{"formula": "NbTaLiNaS₆", "sg": "#146", "xc": "GGA-PBEsol", "atomic volume [Å3/atom]": 20.6}